Calculated properties

At the SCAN+rVV10 level, the (110) surface of KPbF2Br in Cmcm (10.8 Å film) shows a VBM depth below vacuum of 5.67 eV.
According to r2SCAN, the (11-20) surface of CaBe2P2 (calcium beryllium phosphide) in P-3m1 (9.3 Å thick) has a VBM depth below vacuum of 4.21 eV.
According to r2SCAN+D3(BJ), a two-dimensional (2D) nanosheet of Bi5SbS4Te5 in Cm (2 ML) (remark: doubtful) has a VBM depth below vacuum of 5.80 eV.
According to r2SCAN, YTaN2O(110) surface in Pmc2_1 (12.5 Å thick) has a VBM depth below vacuum of 6.01 eV.
According to PBEsol, a neutral Se vacancy (site 1 of 3) in a sheet of WMoSSe3 (36-atom cell) (remark: doubtful) has a VBM depth below vacuum of 5.54 eV.
According to r2SCAN+D3(BJ), the (100) surface of Ga2O3 in Pbcn (11.0 Å film) has a VBM depth below vacuum of 6.79 eV.
At the rVV10 level, a two-dimensional (2D) nanosheet of Sb4STe5 in Cm (2 ML) (remark: doubtful) shows a VBM depth below vacuum of 4.79 eV.
At the r2SCAN+rVV10 level, a two-dimensional (2D) nanosheet of Ge8S3Se3Te2 in Cm (thickness 1 layer) (remark: doubtful) shows a VBM depth below vacuum of 4.81 eV.
According to BEEF-vdW, the (110) surface of RbLiZnO2 (rubidium lithium zinc oxide) in C2/m (12.7 Å thick) has a VBM depth below vacuum of 3.55 eV.
According to r2SCAN+rVV10, a two-dimensional (2D) nanosheet of SrPbZn2O2S2 in P3m1 (thickness 1 layer) (remark: doubtful) has a VBM depth below vacuum of 7.18 eV.
According to HSE06, a two-dimensional (2D) nanosheet of ScSb3Se4Te2 in Cm (2 ML) (remark: doubtful) has a VBM depth below vacuum of 5.99 eV.
According to r2SCAN+D3(BJ)-ATM+SOC, the (001) surface of KGaH2 in Cmcm (13.5 Å film) has a VBM depth below vacuum of 2.84 eV.
According to HSE06, Pb2SeTe(110) surface in P2/m (11.5 Å thick) has a VBM depth below vacuum of 4.99 eV.
At the HSE06 level, the (001) surface of GaVO4 in C2/m (6.2 Å film) shows a VBM depth below vacuum of 7.89 eV.
At the HSE06 level, the (101) surface of AlSb (aluminum antimonide) in P4_2/mnm (11.3 Å thick) shows a VBM depth below vacuum of 5.31 eV. In experiments on AlSb (F-43m), the ionisation energy is 5.2 eV.
At the WC level, Al2CS(110) surface in I-42d (10.6 Å thick) shows a VBM depth below vacuum of 5.22 eV.
According to HISS, a sheet of W5S7Se3 (remark: doubtful) has a VBM depth below vacuum of 5.93 eV.
At the BLYP level, Ga3Al2P4Sb(100) surface in Imm2 (7.9 Å thick) shows a VBM depth below vacuum of 4.35 eV.
At the HSE06 level, the (100) surface of KAg2PSe4 in I-42m (3.4 Å film) shows a VBM depth below vacuum of 5.86 eV.
According to r2SCAN, the (010) surface of NiWO4 in P2/c (16.9 Å film) (remark: not the ground state) has a VBM depth below vacuum of 7.88 eV.
At the vdW-DF level, a sheet of InSbSTe2 in Pm (1 layer) (remark: doubtful) shows a VBM depth below vacuum of 5.36 eV.
At the LDA level, a (100) film of Ba2CdB2O6 (about 8 Å thick, with Pb for the outermost Ba) shows a VBM depth below vacuum of 5.87 eV.
At the r2SCAN+D3(BJ) level, the (110) surface of MgHgTe2 (magnesium mercury telluride) in I-42d (6.8 Å thick) shows a VBM depth below vacuum of 5.50 eV.
According to r2SCAN, Cu2CdGeSeTe3(010) surface in Cm (8.5 Å thick) has a VBM depth below vacuum of 5.19 eV.
According to r2SCAN+rVV10, the (010) surface of ZnTiO3 (zinc titanium oxide) in Cmc2_1 (13.7 Å thick) has a VBM depth below vacuum of 6.50 eV.
At the r2SCAN level, the (010) surface of Cu2ZnSiSSe3 in Cm (7.7 Å film) shows a VBM depth below vacuum of 5.54 eV.
According to r2SCAN, the (010) surface of La4N2O3 in C2/m (3.7 Å film) has a VBM depth below vacuum of 2.88 eV.
According to r2SCAN, Cs2AsF5(100) surface in I4mm (9.9 Å thick) has a VBM depth below vacuum of 6.33 eV.
According to PBEsol, the (100) surface of InP (indium phosphide) in P4_2/mnm (17.9 Å thick) has a VBM depth below vacuum of 5.29 eV. In the lab, InP (F-43m) shows an ionisation energy of 5.65 eV ((100) face, cleaned and annealed surface, UV photoemission).
At the r2SCAN level, the (010) surface of AuGaSe2 (gold gallium selenide) in Pna2_1 (12.8 Å thick) shows a VBM depth below vacuum of 5.94 eV.
At the r2SCAN level, the (010) surface of InGa3PSb3 in P1 (6.4 Å film) shows a VBM depth below vacuum of 4.94 eV.
According to r2SCAN, the (100) surface of CdHg3ZnTe5 (cadmium mercury zinc telluride) in Imm2 (4.5 Å thick) has a VBM depth below vacuum of 5.25 eV.